Simulation summary

LiCuPa2S5 (space group Cmc21, orthorhombic) by hybrid DFT (HSE06) => largest unsigned sphere-projected magnetic moment among protactinium sites 0.83 Bohr magnetons